crystal, symmetry, case, lab value, method, remark, result
half-Heusler TaIrGe, -, -, -, rev-vdW-DF2, -, softest optical mode frequency at q = 0 (negative if unstable) 177.3 cm^-1
orthorhombic MgZn2S2Se, "Imm2, no. 44", at the lattice parameters of CdZn2S2Se, -, r2SCAN meta-GGA, -, calculated minimum direct band gap 2.505 eV
chalcopyrite ZnGeAs2, -, -, band gap 1.16 eV (chalcopyrite), HSE06 hybrid DFT, -, calculated VBM–CBM gap 0.97 eV
tetragonal AgCuAl2Te4, "I-42m, no. 121", -, -, DFT-LDA, -, Θ_D (elastic) 221.3 K
BSe, R-3m, -2% biaxial strain in the (0001) plane, -, r2SCAN+D3(BJ), -, average volume per atom 15.6 A^3/atom
tetragonal HfZn2Si, "P4/mmm, no. 123", -, -, PET-OMat-S (machine-learned potential), without LO-TO splitting, ω_max(Γ) 289 cm^-1
trigonal ZrPt2S2Te4, "P3m1, no. 156", +0.75% equibiaxial strain in (0001), -, rVV10, without LO-TO splitting, ω_max(Γ) 272 cm^-1
In3GaP3Bi, Cm, -, -, HSE06 hybrid DFT, -, average volume per atom 26.9 A^3/atom
tetragonal AlGaPN, "I-4m2, no. 119", -, -, optB88-vdW, doubtful: the cell and its end members may not have kept one structure, energy relative to the composition-weighted average of Ga2PN and Al2PN in their P4/mmm forms 11.41 meV/atom
rhombohedral B2Al5As4Sb3, "R3m, no. 160", -, -, LC-ωPBE, -, calculated VBM–CBM gap 4.02 eV
cubic W6IrAl, "Pm-3, no. 200", -, -, r2SCAN meta-GGA, -, average volume per atom 15.5 A^3/atom
orthorhombic NbRuIrCo, "Pmmm, no. 47", under 4.5 GPa pressure, -, r2SCAN meta-GGA, -, a-axis lattice constant 3.746 Å; b-axis lattice constant 3.773 Å; lattice parameter c 3.835 Å; mass per unit volume 13.64 g/cm^3; ⟨d_NN⟩ 2.658 Å; distance from ruthenium to the closest atom in its first coordination shell 2.658 Å